DFT results

With r²SCAN, we obtain for ThNi2H6(11-22) (P6/mmm) (NSP calculation) a work function of 3.66 eV.

With r²SCAN, we obtain for Fe4Ni5(109) (I4/mmm) a work function of 4.91 eV.

With r²SCAN, we obtain for HfCoSi(201) (Pnma) a work function of 4.01 eV.

Calculations on SrPdIn3(010) (Pnma) with r²SCAN yield a work function of 3.65 eV.